DFT results

Ag2BC2 in I4/mmm, same cell size and shape as Mg2BC2 | PBEsol | near-Fermi-level density of states (DOS, window half-width ≈ 0.2 eV): 0.561 states/eV per atom